Simulation summary

DFT-r2SCAN predicts that a dilute Si dopant in L12 FePt3 (remark: it replaces Pt) has an enthalpy of solution at saturation of 0.61 eV and a volume difference relative to the pure host of -2.5 Å³ per solute atom.

DFT-r2SCAN gives a dilute As dopant in D019 WCo3 (P63/mmc) (remark: it replaces Co) an enthalpy of solution at saturation of 0.78 eV and a volume difference relative to the pure host of 4.2 Å³ per solute atom.

DFT-r2SCAN gives a dilute As dopant in orthorhombic HfCoSi (Pnma) (remark: it replaces Si) an enthalpy of solution at saturation of 0.01 eV and a volume difference relative to the pure host of 1.2 Å³ per solute atom.

r2SCAN+rVV10 predicts that a dilute Cu dopant in orthorhombic NiBi3 (Pnma) (remark: it replaces Bi) has an enthalpy of solution at saturation of 0.61 eV and a volume difference relative to the pure host of -6.2 Å³ per solute atom.

DFT-r2SCAN gives a dilute Sn dopant in cubic TaN (remark: it replaces Ta) an enthalpy of solution at saturation of 3.29 eV and a volume difference relative to the pure host of 8.9 Å³ per solute atom.

DFT-r2SCAN gives a dilute Co dopant in cubic AlTi7N8 (Fm-3m) (remark: it replaces Al) an enthalpy of solution at saturation of -0.20 eV, a volume difference relative to the pure host of 1.4 Å³ per solute atom and a magnetic moment m of the solute of 2.0 Bohr magnetons.

DFT-r2SCAN gives a dilute Sc dopant in θ-CuAl2 (I4/mcm) (remark: it replaces Al) an enthalpy of solution at saturation of 1.19 eV and a volume difference relative to the pure host of 7.5 Å³ per solute atom.

DFT-r2SCAN predicts that a dilute Mo dopant in D019 Mn3Ge (remark: it replaces Mn) has an enthalpy of solution at saturation of 0.16 eV, a volume difference relative to the pure host of 8.2 Å³ per solute atom and a magnetic moment m of the solute of 0.3 Bohr magnetons.

DFT-r2SCAN predicts that a dilute Co dopant in MAX-phase V2GaC (remark: it replaces Ga) has an enthalpy of solution at saturation of 0.52 eV, a volume difference relative to the pure host of -2.1 Å³ per solute atom and a magnetic moment m of the solute of 1.9 Bohr magnetons.

r2SCAN+rVV10 gives a dilute Cu dopant in zinc-blende HgSe (remark: it replaces Hg) an enthalpy of solution at saturation of 0.33 eV and a volume difference relative to the pure host of -23.5 Å³ per solute atom.

DFT-r2SCAN gives a dilute Sr dopant in tetragonal La3In4Ge (I4/mcm) (remark: it replaces La) an enthalpy of solution at saturation of 0.71 eV and a volume difference relative to the pure host of 4.8 Å³ per solute atom.

DFT-r2SCAN gives a dilute Zr solute in CrGe (P213) (remark: it replaces Cr) an enthalpy of solution at saturation of 1.08 eV, a volume difference relative to the pure host of 13.5 Å³ per solute atom and a magnetic moment m of the solute of 0.1 Bohr magnetons.

DFT-r2SCAN predicts that a dilute Y solute in L12 TiPt3 (Pm-3m) (remark: it replaces Ti) has an enthalpy of solution at saturation of 0.07 eV and a volume difference relative to the pure host of 8.2 Å³ per solute atom.

DFT-r2SCAN predicts that a dilute Co dopant in B31 NiSi (remark: it replaces Ni) has an enthalpy of solution at saturation of 0.02 eV and a volume difference relative to the pure host of -1.1 Å³ per solute atom.

DFT-r2SCAN gives a dilute boron atom occupying a silicon lattice site (BSi) in B20 FeSi an enthalpy of solution at saturation of 1.24 eV, a volume difference relative to the pure host of -4.2 Å³ per solute atom and a magnetic moment m of the solute of 0.1 Bohr magnetons.

DFT-r2SCAN gives a dilute Al dopant in inverse perovskite Ti3InN (remark: it replaces In) an enthalpy of solution at saturation of 0.18 eV and a volume difference relative to the pure host of -4.6 Å³ per solute atom.

DFT-r2SCAN predicts that a dilute P solute in Cr5Ge3 (I4/mcm) (remark: it replaces Ge) has an enthalpy of solution at saturation of 0.48 eV and a volume difference relative to the pure host of -4.1 Å³ per solute atom.

DFT-r2SCAN predicts that a dilute Ir dopant in cubic NbN (remark: it replaces N) has an enthalpy of solution at saturation of 3.85 eV and a volume difference relative to the pure host of 15.1 Å³ per solute atom.

DFT-r2SCAN gives a dilute Ga dopant in D03 Fe3Si (remark: it replaces Si) an enthalpy of solution at saturation of 0.42 eV and a volume difference relative to the pure host of 4.1 Å³ per solute atom.

DFT-r2SCAN predicts that a dilute Cr solute in Hf3Si2 (P4/mbm) (remark: it replaces Hf) has an enthalpy of solution at saturation of 0.68 eV, a volume difference relative to the pure host of -6.0 Å³ per solute atom and a magnetic moment m of the solute of 3.2 Bohr magnetons.

DFT-r2SCAN gives a dilute Ir solute in anti-CdI2-type Ti2O (P-3m1) (remark: it replaces Ti) an enthalpy of solution at saturation of 2.24 eV and a volume difference relative to the pure host of 3.5 Å³ per solute atom.

DFT-r2SCAN gives a dilute tantalum atom occupying an yttrium lattice site (TaY) in tetragonal YB4 (P4/mbm) an enthalpy of solution at saturation of 3.20 eV and a volume difference relative to the pure host of -6.5 Å³ per solute atom.

DFT-r2SCAN gives a dilute B solute on Ge's site in TiFe6Ge6 (P6/mmm) an enthalpy of solution at saturation of 2.04 eV and a volume difference relative to the pure host of -9.6 Å³ per solute atom.

DFT-r2SCAN predicts that a dilute Co dopant in tetragonal BaNb7O9 (P4/mmm) (remark: it replaces Nb) has an enthalpy of solution at saturation of 1.87 eV, a volume difference relative to the pure host of -4.1 Å³ per solute atom and a magnetic moment m of the solute of 1.9 Bohr magnetons.

DFT-r2SCAN predicts that a dilute Te dopant in tetragonal HfNi4P2 (P42/mnm) (remark: it replaces P) has an enthalpy of solution at saturation of 1.78 eV and a volume difference relative to the pure host of 12.1 Å³ per solute atom.

DFT-r2SCAN gives a dilute Sn dopant in cubic TiW3 (Fm-3m) (remark: it replaces W) an enthalpy of solution at saturation of 1.55 eV and a volume difference relative to the pure host of 4.7 Å³ per solute atom.

DFT-r2SCAN gives a dilute Cu dopant in orthorhombic Cr3C (Pnma) (remark: it replaces Cr) an enthalpy of solution at saturation of 0.96 eV and a volume difference relative to the pure host of 2.9 Å³ per solute atom.

DFT-r2SCAN gives a dilute Mo dopant in tetragonal TiNbN2 (P4/mmm) (remark: it replaces Nb) an enthalpy of solution at saturation of 0.02 eV and a volume difference relative to the pure host of -1.2 Å³ per solute atom.

DFT-r2SCAN predicts that a dilute Fe dopant in orthorhombic Pd3B (Pnma) (remark: it replaces Pd) has an enthalpy of solution at saturation of 0.51 eV, a volume difference relative to the pure host of -2.2 Å³ per solute atom and a magnetic moment m of the solute of 3.1 Bohr magnetons.

DFT-r2SCAN gives a dilute Ga dopant in hexagonal Mn2Ge (P63/mmc) (remark: it replaces Ge) an enthalpy of solution at saturation of -0.17 eV and a volume difference relative to the pure host of 0.1 Å³ per solute atom.

DFT-r2SCAN gives a dilute Cu solute in Nb5N6 (P63/mcm) (remark: it replaces Nb) an enthalpy of solution at saturation of 0.66 eV and a volume difference relative to the pure host of -1.1 Å³ per solute atom.

DFT-r2SCAN gives a dilute Zn dopant in tetragonal NbAs (I41md) (remark: it replaces As) an enthalpy of solution at saturation of 2.09 eV and a volume difference relative to the pure host of 0.9 Å³ per solute atom.